Computed values

N at a subsurface interstitial site of Mo(100), 1.3 N atoms/nm², lowest-energy site 2.15–4.3 Å below the surface by rev-vdW-DF2 → vibrational wavenumber of N in the frozen host (lowest of its three modes) 394 cm^-1, median of the three nitrogen vibration frequencies in the rigid-lattice approximation 397 cm^-1, frequency ν of the stiffest of the three localized N modes with the host held fixed 811 cm^-1
interstitial N in the subsurface of Si-terminated tetragonal WSi2(112), N coverage 4.8 atoms/nm² (4 per cell), most weakly bound atom at its most stable site 2.15–4.3 Å below the surface, the rest staying adsorbed by rev-vdW-DF2 → vibrational wavenumber of N in the frozen host (lowest of its three modes) 503 cm^-1, median of the three nitrogen vibration frequencies in the rigid-lattice approximation 605 cm^-1, frequency ν of the stiffest of the three localized N modes with the host held fixed 724 cm^-1
subsurface interstitial N under the stepped Rh(211) surface, the most weakly bound atom of an adsorbed layer of 5.6 N atoms/nm² (4 per cell), with the others left on the surface, most stable site 2.15 to 4.3 Å deep by rev-vdW-DF2 → vibrational wavenumber of N in the frozen host (lowest of its three modes) 459 cm^-1, median of the three nitrogen vibration frequencies in the rigid-lattice approximation 475 cm^-1, frequency ν of the stiffest of the three localized N modes with the host held fixed 505 cm^-1
interstitial N in the subsurface region of the Si-terminated h-MoSi2(10-11) surface, least tightly bound of 4 adsorbed N per cell (5.6 per nm²), incorporated at its most favorable site up to 2.15 Å into the slab, with the others kept on the surface by rev-vdW-DF2 (remark: the layer reconstructs the surface, and other reconstructions may be lower; metastable, as a structure with another adatom moved lies lower) → vibrational wavenumber of N in the frozen host (lowest of its three modes) 415 cm^-1, median of the three nitrogen vibration frequencies in the rigid-lattice approximation 509 cm^-1, frequency ν of the stiffest of the three localized N modes with the host held fixed 816 cm^-1
subsurface interstitial N under the Cu(110) surface, 1.8 N atoms/nm², most stable site up to 2.15 Å deep by rev-vdW-DF2 (remark: a host atom moved far off its site) → vibrational wavenumber of N in the frozen host (lowest of its three modes) 238 cm^-1, median of the three nitrogen vibration frequencies in the rigid-lattice approximation 358 cm^-1, frequency ν of the stiffest of the three localized N modes with the host held fixed 554 cm^-1
Al-terminated RuAl(100) with N at the transition state for inward diffusion, 5.6 at./nm² of adsorbed N (4 per simulation cell), path linking the weakest-bound atom's most stable surface and subsurface (to 2.15 Å depth) sites, others as surface spectators by rev-vdW-DF2 (remark: the saddle leads to a state with another adatom moved) → lower of the two N vibrational frequencies perpendicular to the path (host atoms fixed) 463 cm^-1
added nitrogen atom in amorphous Ir45Ta55, one supercell, lowest-energy site, neighbors Ta 2.16, Ta 2.16, Ta 2.18, Ta 2.20, Ta 2.21, Ta 2.22 Å by r2SCAN (remark: a learned potential made the glass) → vibrational frequency ν_min of N (lowest of 3 modes, fixed host) 490 cm^-1, N local vibrational mode (LVM) frequency (middle of three, fixed host) 498 cm^-1, frequency of the highest of three localized N vibrations with the host held fixed 583 cm^-1
interstitial N in the subsurface region of the Si-terminated C49 TiSi2(021) surface, axes a < c < b, the most weakly bound atom of an adsorbed layer of 9.8 N atoms/nm² (8 per cell), with the others left on the surface, most stable site up to 2.37 Å deep by rev-vdW-DF2 (remark: the real surface would probably be partly covered by its own adatoms; the layer reconstructs the surface, and other reconstructions may be lower; a whole plane shifted sideways, so it may depend on the slab's size) → vibrational wavenumber of N in the frozen host (lowest of its three modes) 338 cm^-1, median of the three nitrogen vibration frequencies in the rigid-lattice approximation 480 cm^-1, frequency ν of the stiffest of the three localized N modes with the host held fixed 671 cm^-1